Calculated properties

* SiO2, (0001) film, about 7 Å thick, with S for the outermost O: PBE mean distance to the nearest neighbour 1.677 Å, height between the outermost atoms 8.150 Å, distance from a replaced site to the nearest atom of the rest of the film 1.941 Å
* WC-type VC: PBEsol magnetic moment 0.27 μB per atom
* GeSiO₄ (P2₁/c), (001) facet, 9.4 Å thin film: PBEsol calculated smallest direct gap 2.488 eV
* beta-KBiS₂, (11-20) facet, 6.1 Å thin film: RPBE ionization energy 4.03 eV
* LiGaO₂ (I4₁/amd), (001) facet, 10.7 Å thin film: PBEsol ionization energy 5.62 eV
* tetragonal perovskite SrHfO₃, (100) facet, 11.4 Å thin film: PBE calculated band gap 3.99 eV; vs measured: bulk SrHfO3 (cubic perovskite, Pm-3m): band gap 6.1 eV
* SrAgSeF (P4/nmm), (100) surface, 6.3 Å film: PBEsol ionization energy 3.70 eV
* Na3Bi (Fm-3m), (110) surface, 16.1 Å film: PET-OMAD-S (machine-learned potential) surface energy 0.33 J/m²
* LaVGe3 (P63/mmc), K substituting for La, 1 in 6: r2SCAN density of states within about 0.4 eV of the Fermi level 0.421 states/eV per atom
* InGaSSe (P3m1), sheet, 1 layer: LDA ionization energy 6.04 eV
* TiNi₃As₄ (P-3m1), Hf_Ti defect, site fraction 1/4: PBEsol lattice constant a 3.569 Å, lattice constant c 10.66 Å, mean distance from the doped site to its 8 nearest neighbours 2.694 Å, change in volume per atom 1.086 %
* CaCl2-type CaBr2 (Pnnm), Se substituting for Br, 1 in 16: PBE+D4 net spin moment of the cell 1 μB, largest spin moment on one atom 0.898 μB
* ZrGa3 (I4/mmm), Nb substituting for Zr, 1 in 9: PET-OMat-S (machine-learned potential) substitution energy 0.94 eV
* Co₂Cu (P-3m1): MEAM (force field) elastic constant C44 58.87 GPa, Poisson's ratio (Hill average) 0.338, longitudinal speed of sound in a polycrystal 5.705 km/s, transverse speed of sound in a polycrystal 2.823 km/s, elastic Debye temperature 419.3 K
* 4H-SnS₂, free-standing 2D crystal, 1-layer-thick film: PBE+D3(BJ) electron affinity 5.17 eV; vs measured: SnS2 (P-3m1): electron affinity 4.16 eV (single crystal, 300 K, slight surface contamination, possible band bending, XPS and IPES)
* PtPdGeSi (Pmn2₁), (100) facet, 7.1 Å thin film: PW91 (remark: doubtful: it includes the strain energy of another functional's geometry) surface energy 1.24 J/m²